Calculated properties

We ran DFT (r2SCAN) on the rubidium sodium tin oxide RbNaSnO₃ [C2/c, #15] and found that its formation energy from the elements is -1.80 eV per atom.
We ran DFT (r2SCAN) on the hafnium palladium germanide HfPd₇Ge₂ [I4/mmm, #139] and found that its Pd–Ge nearest-neighbor distance is 2.51 angstrom, its Hf–Pd nearest-neighbor distance is 2.82 angstrom and its Pd–Pd nearest-neighbor distance is 2.82 angstrom.